sapphire (Al2O3), tantalum atom occupying an aluminum lattice site, charge +1, spin 1/2, about C1 symmetry, nucleus: Al with 6 O at 1.82 to 2.01 Å, 2.87 Å from the atom with the most spin / hybrid DFT (HSE06) / aluminum-27 nuclear quadrupole coupling eQV_zz/h: -2.64 MHz / EFG asymmetry (V_xx − V_yy)/V_zz: 0.35 / Voronoi spin population of the atom: 0.006 electrons / atomic s spin population ρ_s (PAW sphere): 0.001 electrons / N_p↑ − N_p↓ in the atom's PAW sphere: -0.001 electrons / d contribution to the site's PAW-sphere spin magnetisation: 0.002 electrons